DFT results

Compound & Symmetry & Method & Correction by AFQMC to the cohesive energy [eV per atom] \\
\hline
CaPbTe$_{2}$ & P4/mmm, No. 123 & AFQMC on cohesion (against r²SCAN+rVV10) & -0.16 \\
ZnAl2GeN4 & I-42m & AFQMC on cohesion (against r²SCAN) & 0.04 \\